DFT results

DFT (PBEsol) run on MoSi2-type Au2Al, Cu replacing Al, site fraction 1/9 finished: substitution energy = 1.02 eV
DFT (PBEsol) run on Ag7Al (#47), Zn replacing Ag (site 3 of 4), site fraction 1/28 (remark: doubtful) finished: substitution energy = -0.09 eV
hybrid DFT (HSE06) run on MgRh2Pt (#123), Cd replacing Mg, site fraction 1/8 finished: substitution energy = 1.45 eV
r2SCAN-L run on HfTaS2Se2 (P3m1), Te substituting for S (next to 3 Hf), 1 in 8 (remark: doubtful: it includes the strain energy of another functional's geometry) finished: substitution energy = 1.54 eV
DFT (r2SCAN) run on Ni2AuIn2 (P3m1), Pd substituting for Au (6-fold site), 1 in 6 finished: substitution energy = 0.02 eV
r2SCAN+rVV10 run on Si2Se, S replacing Se in a sheet, site fraction 1/16 finished: substitution energy = -0.37 eV
hybrid DFT (HSE06) run on stannite-type CZGSe, In replacing Cu, site fraction 1/10 (remark: doubtful: it includes the strain energy of another functional's geometry) finished: substitution energy = 1.57 eV
DFT (r2SCAN) run on magnesium metasilicate post-perovskite (#63), Br replacing O (site 2 of 2), site fraction 1/36 finished: substitution energy = 11.12 eV
DFT (PBEsol) run on Ti6PtSn (Pm-3), Au substituting for Pt, 1 in 4 finished: substitution energy = 0.89 eV
PET-OMat-S (machine-learned potential) run on LaRh6Si3Sb (#187), Ge replacing Si, site fraction 1/9 finished: substitution energy = 0.46 eV
r2SCAN+rVV10 run on 1T-ZrTe2 (P-3m1), V substituting for Zr, 1 in 9 (remark: doubtful: it includes the strain energy of another functional's geometry) finished: substitution energy = 2.08 eV
AM05 run on Pd3AuBi6Sb2 (#148), Hg replacing Au, site fraction 1/4 (remark: doubtful: it includes the strain energy of another functional's geometry) finished: substitution energy = 0.59 eV
DFT (PBEsol) run on InAlB4N6 (#156), Ga replacing Al, site fraction 1/4 finished: substitution energy = 1.88 eV
DFT (PBEsol) run on B20 PtAl (P213), Cr substituting for Pt, 1 in 32 (remark: doubtful) finished: substitution energy = 2.43 eV
r2SCAN+rVV10 run on cubic triniobium tin, Co replacing Sn, site fraction 1/8 finished: substitution energy = 1.63 eV
DFT (PBEsol) run on Sr2CrN3 (#2), La replacing Sr (site 1 of 2), site fraction 1/12 finished: substitution energy = -0.65 eV
MACE-MPA-0+D3(BJ) (machine-learned potential) run on Cu4In3AlSe8 (#1), Zn replacing In (site 1 of 3), site fraction 1/6 finished: substitution energy = -0.18 eV
DFT (LDA) run on CaPtSiGe2 (#107), Cd replacing Ca, site fraction 1/5 (remark: doubtful: it includes the strain energy of another functional's geometry) finished: substitution energy = 3.35 eV
hybrid DFT (HSE06) run on V2Se3 (#8), Ti replacing vanadium (site 2 of 3), site fraction 1/12 (remark: doubtful: it includes the strain energy of another functional's geometry) finished: substitution energy = -10.17 eV
hybrid DFT (HSE06) run on rhombohedral bismuth, substitutional Ag impurity, site fraction 1/32 (remark: doubtful) finished: substitution energy = 1.29 eV
r2SCAN+rVV10 run on ZrPd2Si2 (#139), As replacing Si, site fraction 1/10 finished: substitution energy = 0.57 eV
hybrid DFT (HSE06) run on ordered Ta0.9375Nb0.0625 (#65), Mo replacing Ta (site 2 of 7), site fraction 1/45 finished: substitution energy = -0.39 eV
HSE06+D3(BJ) run on PtSTe (#6), Sb replacing Te (site 1 of 4), site fraction 1/8 finished: substitution energy = -0.22 eV
DFT (r2SCAN) run on V2O3F3 (#1), W replacing vanadium (site 1 of 4), site fraction 1/12 finished: substitution energy = 0.65 eV
DFT (r2SCAN) run on YTa2N4 (Cmcm), B substituting for N (next to 3 Ta and 2 Y), 1 in 24 finished: substitution energy = 3.77 eV
r2SCAN+SOC run on HfZrSe2Te2 (#164), Sb replacing Se (next to 3 Hf), site fraction 1/16 (remark: doubtful: it includes the strain energy of another functional's geometry) finished: substitution energy = 2.38 eV
DFT (LDA) run on γ-trititanium pentoxide, S replacing O (site 1 of 3), site fraction 1/20 (remark: doubtful: it includes the strain energy of another functional's geometry) finished: substitution energy = 4.37 eV
DFT (PBEsol) run on Mg2TiSiN4 (Pmn21), As substituting for N (site 1 of 3), 1 in 16 finished: substitution energy = 4.03 eV
SevenNet-l3i5 (machine-learned potential) run on PtGaSi (F-43m), Cu substituting for Si, 1 in 8 finished: substitution energy = 0.22 eV
vdW-DF-cx run on anti-bixbyite zinc nitride, In replacing Zn, site fraction 1/24 (remark: doubtful: it includes the strain energy of another functional's geometry) finished: substitution energy = 1.20 eV
SevenNet-0 (machine-learned potential) run on Pb3SnS4 (#6), Cu replacing Sn, site fraction 1/4 (remark: doubtful: it includes the strain energy of another functional's geometry) finished: substitution energy = 0.61 eV
hybrid DFT (HSE06) run on Cu3SbS4 (Pmn21), F substituting for S (site 3 of 3), 1 in 16 (remark: doubtful: it includes the strain energy of another functional's geometry) finished: substitution energy = -1.33 eV